Calculated properties

Compound; Case; Functional; Remark; min. Zr-O bond distance [Å]; Largest bonded Zr–O distance [Å]; Substrate–adsorbate bond distance d(Zr–N) [Å]
bare (1̄11) surface of monoclinic ZrO₂; "surface Zr atom (bonded to 6 O, and to N of the adsorbate; 1.0 Å below the adsorbate-free surface's top heavy atom; one of 3 alike) beside the adsorbed product of the step Hf(NEtMe)4 → Hf(NEtMe)3* + NEtMe*, θ = 0.75 nm⁻²"; r2SCAN+rVV10; the product may have lower forms; 2.05; 2.32; 2.38